DFT results

β-Ga2O3 in C2/m, Li on Ga's site next to a vacancy of O, charge -1, spin 1/2, on the O site with 3 Ga at a mean 1.91 Å and the Ga site with 6 O at a mean 2.00 Å, about C1 symmetry by DD-PBE0 on HSE06 geometries (remark: this charge is never the stable one) → net spin on all the Ga atoms 0.62 electrons, net spin on all the Li atoms 0.03 electrons, net spin on all the O atoms 0.35 electrons
zinc-blende GaP in F-43m, Te on P's site next to a vacancy of Ga, charge -1, spin 1/2, about Cs symmetry by HSE → net spin on all the Ga atoms 0.07 electrons, net spin on all the P atoms 0.91 electrons, net spin on all the Te atoms 0.02 electrons
HfZrO₄ (HZO) in Pc, Ga–Ga defect pair (Ga_Hf–Ga_Hf), ferroelectric orthorhombic phase with alternating (001) planes of Hf and Zr, q = -1, S = 1/2, near-C1 symmetry by HSE (remark: this charge is never the stable one) → net spin on all the Ga atoms -0.01 electrons, net spin on all the Hf atoms 0.00 electrons, net spin on all the O atoms 1.03 electrons, net spin on all the Zr atoms -0.01 electrons